{"compound": "Ta2HfC2", "space_group": "R-3m", "method": "PBEsol", "modulus of rigidity (G) [GPa]": 168, "elastic modulus [GPa]": 415}
{"compound": "Ti2Pd2In", "space_group": "P4/mbm", "method": "PBEsol", "modulus of rigidity (G) [GPa]": 41, "elastic modulus [GPa]": 113}
{"compound": "MnCoNiGe", "space_group": "P4/nmm", "method": "r2SCAN", "modulus of rigidity (G) [GPa]": 78, "elastic modulus [GPa]": 205}
{"compound": "CsRbSH2Se", "space_group": "P21", "method": "r2SCAN+rVV10", "modulus of rigidity (G) [GPa]": 5, "elastic modulus [GPa]": 14}
{"compound": "V2ZnO6", "space_group": "C2/c", "method": "r2SCAN+U", "modulus of rigidity (G) [GPa]": 8, "elastic modulus [GPa]": 18}
{"compound": "Sc4La4PSe10Br", "space_group": "P1", "method": "r2SCAN", "modulus of rigidity (G) [GPa]": 30, "elastic modulus [GPa]": 78}
{"compound": "SnGeAsTe", "space_group": "P4/mmm", "method": "r2SCAN+rVV10", "modulus of rigidity (G) [GPa]": 39, "elastic modulus [GPa]": 97}
{"compound": "Ni2GaSb", "space_group": "Cmcm", "method": "r2SCAN", "modulus of rigidity (G) [GPa]": 59, "elastic modulus [GPa]": 155}
{"compound": "Zn15MnGe16SbAs24P7", "space_group": "P1", "method": "r2SCAN", "modulus of rigidity (G) [GPa]": 44, "elastic modulus [GPa]": 110}
{"compound": "V2TiC2", "space_group": "R-3m", "method": "LDA", "modulus of rigidity (G) [GPa]": 105, "elastic modulus [GPa]": 275}
{"compound": "Hf2Te3", "space_group": "P3m1", "method": "r2SCAN+D4", "modulus of rigidity (G) [GPa]": 27, "elastic modulus [GPa]": 65}
{"compound": "TlSiTe2", "space_group": "I-42m", "method": "r2SCAN+rVV10", "modulus of rigidity (G) [GPa]": 8, "elastic modulus [GPa]": 20}
{"compound": "Al4SeS3", "space_group": "P63/mmc", "method": "r2SCAN+rVV10", "modulus of rigidity (G) [GPa]": 20, "elastic modulus [GPa]": 50}
{"compound": "GeS2", "space_group": "I-43m", "method": "r2SCAN+rVV10", "modulus of rigidity (G) [GPa]": 11, "elastic modulus [GPa]": 27, "experiment": "GeS2 (amorphous): shear modulus = 8.9 GPa, Young's modulus = 20 GPa"}
{"compound": "Cd2TeS", "space_group": "R3m", "method": "r2SCAN+rVV10", "modulus of rigidity (G) [GPa]": 14, "elastic modulus [GPa]": 39}
{"compound": "DyFrSe2", "space_group": "R-3m", "method": "r2SCAN+rVV10", "modulus of rigidity (G) [GPa]": 25, "elastic modulus [GPa]": 62}